r2SCAN+rVV10 run on (101) surface of α-cristobalite SiO2 with 4.9 NH2 groups per nm², band of the rock of NH2 bonded to Hf and Si (one mode per cell) at the reacting site after the step N-H* + Hf(NEtMe)4 → N-Hf(NEtMe)3* + HNEtMe, 1.6 nm² surface cell (remark: not checked against measurements; one of several forms of this termination; the product may have lower forms; less sure, as it couples to atoms that were held) finished: infrared intensity (per cell, field normal to the surface) = 2.2 km/mol